First-principles data

Calculations on the (111) face of AgTi3 (space group #221) (t_film = 7.0 Å) with SevenNet-l3i5 (machine-learned potential) yield a surface formation energy of 1.0 J m-2.

With HSE06@PBE, we obtain for the (010) face of Ta2O5 (space group #65) (t_film = 19.7 Å) a VBM depth below vacuum of 6.8 eV.

With DFT (LDA), we obtain for CuAlTi2 (space group #123) a mean density of states in a window of roughly ±0.4 eV centred on E_F of 0.927 states/eV per atom.

With DFT-PBEsol, we obtain for a neutral W vacancy in TiWAs2 (space group Imm2) (under +1% of biaxial strain in the (010) plane ({100} on the underlying tetragonal axes), 36-atom cell, from the pure elements) a defect formation enthalpy ΔH_f of 1.5 eV.

With DFT-PBEsol, we obtain for the (010) surface of Al2PAs (space group Cm) (17.9 Å film) (remark: doubtful: it includes the strain energy of another functional's geometry) a surface formation energy of 0.9 J m-2.

Calculations on Y3Al2InN6 (space group P31m) with DFT-PBEsol yield an a-axis lattice constant of 6.138 angstrom and a lattice parameter c of 5.439 angstrom.

With DFT-PBEsol, we obtain for the (11-20) face of Hg2Na (space group #191) (t_film = 10.3 Å) (remark: doubtful: it includes the strain energy of another functional's geometry) a surface formation energy of 0.5 J m-2.

Calculations on a neutral arsenic antisite on the boron site in Ga3BAs4 (space group #215) (32-atom supercell) with HSE06@PBE yield a calculated largest gap near E_F of 1.004 eV and a calculated E_gap (HOMO-LUMO) of 1.004 eV.

Calculations on a neutral carbon vacancy defect (site 4 of 4) in MgCaC4 (space group #8) (24-atom supercell) with DFT-r2SCAN yield a total spin moment per cell of 2 μB and a largest on-site spin moment of 0.763 μB.

With TPSS, we obtain for sulfur-site arsenic in a sheet of GaSBr (doped with 12.5% arsenic) a work function of 5.9 eV.

With DFT-PBE, we obtain for sulfur-site carbon in ordered PbTe0.5S0.5 (space group #166) (biaxial ε_∥ = -1.5% in (0001) ({111} in cubic indices), 1/7 substitution) an a-axis lattice constant of 4.371 angstrom, a lattice parameter c of 21.61 angstrom, an average nearest-neighbor distance at the 6-coordinate dopant site of 2.691 angstrom and a relative change in volume per atom of -2.476 %.

With DFT (LDA), we obtain for the (110) face of Rh2LiAs (space group #225) (t_film = 6.2 Å) (remark: doubtful: it includes the strain energy of another functional's geometry) a surface formation energy of 1.4 J m-2.